Simulation summary

At the r²SCAN level, HfCu5Al7 (Imm2) shows a Bader volume averaged over Hf sites of 16.3 Å³, a Bader volume averaged over Cu sites of 17.5 Å³ and a Bader volume averaged over Al sites of 11.2 Å³.
According to r²SCAN+rVV10, C13H11N3O2S (P-1) has a Bader volume averaged over C sites of 10.6 Å³, a Bader volume averaged over H sites of 6.6 Å³, a Bader volume averaged over O sites of 17.7 Å³, a Bader volume averaged over N sites of 12.8 Å³ and a Bader volume averaged over S sites of 5.9 Å³.
At the r²SCAN level, Ti2Ir2BiSb (Pm) shows a Bader volume averaged over Ti sites of 11.0 Å³, a Bader volume averaged over Ir sites of 25.1 Å³, a Bader volume averaged over Bi sites of 24.5 Å³ and a Bader volume averaged over Sb sites of 22.5 Å³.
According to r²SCAN, Sc5AuSb2 (Pbam) has a Bader volume averaged over Sc sites of 13.4 Å³, a Bader volume averaged over Au sites of 38.0 Å³ and a Bader volume averaged over Sb sites of 39.1 Å³.
According to r²SCAN, LaCu2Ga2 (P4/nmm) has a Bader volume averaged over La sites of 21.9 Å³, a Bader volume averaged over Cu sites of 16.7 Å³ and a Bader volume averaged over Ga sites of 18.2 Å³.
At the r²SCAN+rVV10 level, YIn4I7 (C2/m) shows a Bader volume averaged over Y sites of 15.4 Å³, a Bader volume averaged over In sites of 33.5 Å³ and a Bader volume averaged over I sites of 47.7 Å³.
At the r²SCAN level, Y12Co5Bi (Immm) shows a Bader volume averaged over Y sites of 20.7 Å³, a Bader volume averaged over Co sites of 28.6 Å³ and a Bader volume averaged over Bi sites of 47.7 Å³.
At the r²SCAN level, Ta3FeRu2 (Cmmm) shows a Bader volume averaged over Ta sites of 14.0 Å³, a Bader volume averaged over Fe sites of 13.4 Å³ and a Bader volume averaged over Ru sites of 18.3 Å³.
At the r²SCAN level, PdF3 (P321) shows a Bader volume averaged over Pd sites of 12.6 Å³ and a Bader volume averaged over F sites of 14.4 Å³.
At the r²SCAN level, UNbB4 (P6/mmm) shows a Bader volume averaged over U sites of 16.8 Å³, a Bader volume averaged over Nb sites of 11.4 Å³ and a Bader volume averaged over B sites of 8.2 Å³.
According to r²SCAN+U, CrV2O6 (Pc) has a Bader volume averaged over Cr sites of 7.4 Å³, a Bader volume averaged over V sites of 6.7 Å³ and a Bader volume averaged over O sites of 11.4 Å³.
At the r²SCAN level, Eu2PdH4 (Pnma) shows a Bader volume averaged over Eu sites of 20.3 Å³, a Bader volume averaged over Pd sites of 21.7 Å³ and a Bader volume averaged over H sites of 8.2 Å³.